{"compound": "BaGe2Sn2", "space_group": "I4/mmm, #139", "system": "neutral C interstitial, 25-atom simulation cell", "method": "r²SCAN", "remark": "doubtful", "density of states within about 0.4 eV of the Fermi energy [states/eV per atom]": 0.359}
{"compound": "AgAl3Ni2", "space_group": "P3m1, #156", "system": "substitutional Cu impurity at the Ni site (6-fold site), site fraction 1/8", "method": "LDA", "density of states within about 0.4 eV of the Fermi energy [states/eV per atom]": 0.498}
{"compound": "C11b Cr2Al", "space_group": "I4/mmm", "system": "V substituting for Cr, 1 in 18", "method": "HSE06", "density of states within about 0.4 eV of the Fermi energy [states/eV per atom]": 0.470}
{"compound": "TiWCo3Al3", "space_group": "P-4m2", "system": "neutral Ti vacancy, 32-atom cell", "method": "r²SCAN+rVV10", "density of states within about 0.4 eV of the Fermi energy [states/eV per atom]": 0.646, "near-E_F spin polarization [%]": -22.23, "total spin magnetic moment of the cell [Bohr magnetons]": 22.69, "maximum local spin moment [Bohr magnetons]": 1.842}
{"compound": "NiAs-type AlAs", "system": "substitutional Bi impurity at the Al site, site fraction 1/18", "method": "revTPSS", "remark": "doubtful", "density of states within about 0.4 eV of the Fermi energy [states/eV per atom]": 0.218}
{"compound": "CrB-type BNi", "system": "substitutional Sb impurity at the Ni site, site fraction 1/12", "method": "PBEsol", "density of states within about 0.4 eV of the Fermi energy [states/eV per atom]": 0.458}
{"compound": "N2PbTi4Zn", "space_group": "P-6m2, #187", "method": "vdW-DF3-opt2", "density of states within about 0.4 eV of the Fermi energy [states/eV per atom]": 0.589}
{"compound": "ordered PtS0.6SeTe0.4", "space_group": "P3m1, #156", "system": "substitutional Bi impurity at the Se site (site 5 of 5), doped with 20% bismuth", "method": "rev-vdW-DF2", "density of states within about 0.4 eV of the Fermi energy [states/eV per atom]": 0.299}
{"compound": "AgMg2Y", "space_group": "F-43m, #216", "method": "HSE06", "density of states within about 0.4 eV of the Fermi energy [states/eV per atom]": 0.489}
{"compound": "Ir2MgNb2", "space_group": "P4/mbm, #127", "system": "substitutional W impurity at the Nb site, site fraction 1/12", "method": "vdW-DF3-opt2", "density of states within about 0.4 eV of the Fermi energy [states/eV per atom]": 0.636}
{"compound": "ordered PdTeSe0.5S0.5", "system": "substitutional Br impurity at the Se site in a sheet, site fraction 1/4", "method": "optB88-vdW", "density of states within about 0.4 eV of the Fermi energy [states/eV per atom]": 0.462}
{"compound": "Ca4Au2Ge", "space_group": "R-3m", "method": "PBEsol", "density of states within about 0.4 eV of the Fermi energy [states/eV per atom]": 0.400}
{"compound": "inverse Heusler CoFe2Si", "space_group": "F-43m, #216", "system": "substitutional Ni impurity at the Co site, site fraction 1/8", "method": "PBEsol", "density of states within about 0.4 eV of the Fermi energy [states/eV per atom]": 0.609, "near-E_F spin polarization [%]": -5.51, "total spin magnetic moment of the cell [Bohr magnetons]": 39.53, "maximum local spin moment [Bohr magnetons]": 2.626}
{"compound": "InIr2Sc4", "space_group": "R-3m, #166", "system": "neutral In vacancy, 49-atom simulation cell", "method": "HSE06", "density of states within about 0.4 eV of the Fermi energy [states/eV per atom]": 0.502}
{"compound": "ordered LaPt4CuAl1.5Ga0.5", "space_group": "Pm, #6", "method": "PBEsol", "density of states within about 0.4 eV of the Fermi energy [states/eV per atom]": 0.419, "energy of mixing ΔE_mix (reference states: LaPt4CuAl2 and LaPt4CuGa2, both in space group R-3m) [meV/atom]": -0.644}
{"compound": "V6FeIr", "space_group": "Pm-3", "method": "AM05", "density of states within about 0.4 eV of the Fermi energy [states/eV per atom]": 0.822}
{"compound": "NbRu6Ta2Ti3", "space_group": "P4mm, #99", "system": "neutral Nb antisite on the Ti site (site 1 of 3), 24-atom simulation cell", "method": "HSE06", "density of states within about 0.4 eV of the Fermi energy [states/eV per atom]": 0.775}
{"compound": "Al3Ru5Ta2", "space_group": "P-1, #2", "system": "neutral Al antisite on the Ta site, 30-atom simulation cell", "method": "SG4", "density of states within about 0.4 eV of the Fermi energy [states/eV per atom]": 0.477}
{"compound": "Co7Ni5Pd4", "space_group": "Pmm2, #25", "system": "substitutional Ir impurity at the Co site (site 5 of 7), doped with 14.3% iridium", "method": "PBEsol", "density of states within about 0.4 eV of the Fermi energy [states/eV per atom]": 1.217, "near-E_F spin polarization [%]": -58.83, "total spin magnetic moment of the cell [Bohr magnetons]": 15.74, "maximum local spin moment [Bohr magnetons]": 1.872}
{"compound": "Pt3Ni2CuAl6", "space_group": "Cmmm", "system": "neutral Al vacancy (next to 6 Al, 4 Ni and 4 Pt), 24-atom cell", "method": "HSE06", "density of states within about 0.4 eV of the Fermi energy [states/eV per atom]": 0.292}
{"compound": "Co6IrPt", "space_group": "P-6m2, #187", "system": "neutral Co vacancy (site 1 of 2), 24-atom simulation cell", "method": "r²SCAN", "density of states within about 0.4 eV of the Fermi energy [states/eV per atom]": 0.803, "near-E_F spin polarization [%]": -58.80, "total spin magnetic moment of the cell [Bohr magnetons]": 36.17, "maximum local spin moment [Bohr magnetons]": 2.099}
{"compound": "InSr2", "space_group": "P31m, #157", "system": "substitutional Ag impurity at the In site (6-fold site), site fraction 1/9", "method": "HSE06", "density of states within about 0.4 eV of the Fermi energy [states/eV per atom]": 0.767}
{"compound": "MoFeRhNi", "space_group": "I-4m2", "method": "SOGGA11", "density of states within about 0.4 eV of the Fermi energy [states/eV per atom]": 0.944, "near-E_F spin polarization [%]": -19.84, "maximum local spin moment [Bohr magnetons]": 2.175}
{"compound": "Mg2La3In4", "space_group": "C2/m", "method": "PBEsol", "density of states within about 0.4 eV of the Fermi energy [states/eV per atom]": 0.716}
{"compound": "Ba3LaO9Sn2", "space_group": "P-3m1, #164", "method": "optB88-vdW", "density of states within about 0.4 eV of the Fermi energy [states/eV per atom]": 0.696}
{"compound": "Al5LaRh", "space_group": "P4/mmm, #123", "system": "neutral La antisite on the Rh site, 28-atom simulation cell", "method": "r²SCAN", "remark": "doubtful: a label or description may not fit the structure that was computed", "density of states within about 0.4 eV of the Fermi energy [states/eV per atom]": 0.425}
{"compound": "CGe3Si2", "space_group": "P3m1, #156", "method": "TPSS", "remark": "doubtful: the average over energy may be far from the value at the Fermi level itself, and can even change the other way", "density of states within about 0.4 eV of the Fermi energy [states/eV per atom]": 0.139}
{"compound": "OY3", "space_group": "R-3c, #167", "system": "substitutional Cl impurity at the O site, site fraction 1/8", "method": "PBEsol", "density of states within about 0.4 eV of the Fermi energy [states/eV per atom]": 1.069}
{"compound": "TiCuAl5", "space_group": "R3m", "system": "Zr substituting for Ti, 1 in 4", "method": "HSE06", "density of states within about 0.4 eV of the Fermi energy [states/eV per atom]": 0.454}
{"compound": "LaSiZn", "space_group": "I4_1md, #109", "method": "HSE06", "density of states within about 0.4 eV of the Fermi energy [states/eV per atom]": 0.501}
{"compound": "MgY3Zn4", "space_group": "R-3m, #166", "method": "vdW-DF3-opt2", "density of states within about 0.4 eV of the Fermi energy [states/eV per atom]": 0.646}
{"compound": "ordered BaMg0.5Zn1.5Si2", "space_group": "P-4m2, #115", "system": "substitutional K impurity at the Ba site, site fraction 1/8", "method": "r²SCAN+D4", "remark": "doubtful", "density of states within about 0.4 eV of the Fermi energy [states/eV per atom]": 0.240}